r2SCAN+rVV10 with PBEsol's Born charges and ε∞ gives rutile-structured TiO2 ((101) film clamped to the lattice of RhO2, space group P21/c, the ideal rutile cell's axes, single domain at 0 K and fixed strain) (remark: this method missed its lab check; functionals disagree over twofold along one direction; undoped rutile TiO2 comes out much too soft) a lowest principal static permittivity of 156, a middle principal static permittivity of 198 and a highest principal static permittivity of 318.